{"formula": "densified vitreous SiO2", "case": "one HF molecule, at one cell's bottleneck, in a ring of 10 Si and 10 O atoms, centred 2.1 Å from the nearest atom of the undisturbed glass, closest contact H to O 1.61 Å", "xc": "transition-state theory on r2SCAN+rVV10", "remark": "not checked against measurements; the glass is a bond-switching model; may hold only below about 10^4 Pa; uncertain by an order of magnitude or more; a real film may be far more permeable", "log10 permeability coefficient (mol m⁻¹ s⁻¹ Pa⁻¹) for that cell at 25 °C, dilute gas": -20.3}
{"formula": "amorphous Si-O-C network in which 9% of the atoms are C and none are H (model stoichiometry Si42C10O64)", "case": "one NH3 molecule, at one cell's bottleneck, in a ring of 9 Si and 9 O atoms, centred 2.38 Å from the nearest atom of the undisturbed glass, closest contact H to O 2.22 Å", "xc": "transition-state theory on r2SCAN+rVV10", "remark": "not checked against measurements; the glass is a bond-switching model; for the intact gas, which may also react with the glass; uncertain by an order of magnitude or more; a real film may be far more permeable", "log10 permeability coefficient (mol m⁻¹ s⁻¹ Pa⁻¹) for that cell at 200 °C, dilute gas": -18.7, "log10 permeability coefficient (mol m⁻¹ s⁻¹ Pa⁻¹) for that cell at 400 °C, dilute gas": -17.6, "log10 permeability coefficient (mol m⁻¹ s⁻¹ Pa⁻¹) for that cell at 900 °C, dilute gas": -16.3}
{"formula": "a-C:H (36 at.% H, C96H54)", "case": "one triplet O2 molecule, at one cell's bottleneck, in a ring of 17 C atoms, centred 1.63 Å from the nearest atom of the undisturbed glass, closest contact O to H 1.96 Å", "xc": "transition-state theory on r2SCAN+rVV10", "remark": "not checked against measurements; the glass is a bond-switching model; the search can miss sites where the gas takes an electron or reacts; a lower path may be missing; uncertain by an order of magnitude or more; a real film may be far more permeable", "log10 permeability coefficient (mol m⁻¹ s⁻¹ Pa⁻¹) for that cell at 200 °C, dilute gas": -30.6, "log10 permeability coefficient (mol m⁻¹ s⁻¹ Pa⁻¹) for that cell at 400 °C, dilute gas": -26.1}
{"formula": "glassy Al2SiO5", "case": "one H2O molecule", "xc": "transition-state theory on r2SCAN on r2SCAN+rVV10 geometries", "remark": "not checked against measurements; a learned potential made the glass; may hold only below about 10^-7 Pa; for the intact gas, which may also react with the glass; uncertain by an order of magnitude or more; a real film may be far more permeable; in some cells a lower path may be missing, or one of the path's saddles is unconfirmed, so the barrier may be too low", "base-10 logarithm of the dilute-gas permeability P in mol/(m s Pa) at 25 °C, median across 5 cells": -35.3}
{"formula": "porous low-k organosilicate glass (SiCOH) with two methyl groups per three Si atoms (simulated as Si27C18O45H54)", "case": "one Ne atom", "xc": "transition-state theory on rev-vdW-DF2 on r2SCAN+rVV10 geometries", "remark": "not checked against measurements; the glass is a bond-switching model; may be far too high, as there is hardly a barrier; uncertain by an order of magnitude or more; a real film may be far more permeable; in some cells what the saddle joins is unconfirmed, or a lower path may be missing, or the top is approximate, as no saddle converged", "base-10 logarithm of the dilute-gas permeability P in mol/(m s Pa) at 25 °C, median across 5 cells": -11.6, "base-10 logarithm of the dilute-gas permeability P in mol/(m s Pa) at 200 °C, median across 5 cells": -11.8, "base-10 logarithm of the dilute-gas permeability P in mol/(m s Pa) at 400 °C, median across 5 cells": -11.8}
{"formula": "glassy InGaZnO4", "case": "one He atom", "xc": "transition-state theory on rev-vdW-DF2 on r2SCAN+rVV10 geometries", "remark": "not checked against measurements; a learned potential made the glass; uncertain by an order of magnitude or more; a real film may be far more permeable; in some cells the energy may include a settling of the glass", "base-10 logarithm of the dilute-gas permeability P in mol/(m s Pa) at 25 °C, median across 5 cells": -43.6, "base-10 logarithm of the dilute-gas permeability P in mol/(m s Pa) at 200 °C, median across 5 cells": -32.4, "base-10 logarithm of the dilute-gas permeability P in mol/(m s Pa) at 400 °C, median across 5 cells": -26.8}
{"formula": "amorphous SiO2 with one OH group to six Si (modelled as Si36O75H6)", "case": "one Kr atom, at one cell's bottleneck, in a ring of 12 Si and 12 O atoms, centred 2.28 Å from the nearest atom of the undisturbed glass, closest contact Kr to O 2.83 Å", "xc": "transition-state theory on r2SCAN+rVV10", "remark": "not checked against measurements; the glass is a bond-switching model; uncertain by an order of magnitude or more; a real film may be far more permeable", "log10 permeability coefficient (mol m⁻¹ s⁻¹ Pa⁻¹) for that cell at 200 °C, dilute gas": -21.2, "log10 permeability coefficient (mol m⁻¹ s⁻¹ Pa⁻¹) for that cell at 400 °C, dilute gas": -19.1}
{"formula": "fluorine-doped silicate glass (SiOF) with 7 at% F (Si36F8O68 supercell)", "case": "one He atom, at one cell's bottleneck, in a ring of 7 Si and 7 O atoms, centred 2.1 Å from the nearest atom of the undisturbed glass, closest contact He to O 2.37 Å", "xc": "transition-state theory on r2SCAN+rVV10", "remark": "not checked against measurements; the glass is a bond-switching model; uncertain by an order of magnitude or more; a real film may be far more permeable", "log10 permeability coefficient (mol m⁻¹ s⁻¹ Pa⁻¹) for that cell at 25 °C, dilute gas": -16.3, "log10 permeability coefficient (mol m⁻¹ s⁻¹ Pa⁻¹) for that cell at 200 °C, dilute gas": -15.1, "log10 permeability coefficient (mol m⁻¹ s⁻¹ Pa⁻¹) for that cell at 400 °C, dilute gas": -14.5, "log10 permeability coefficient (mol m⁻¹ s⁻¹ Pa⁻¹) for that cell at 900 °C, dilute gas": -13.8}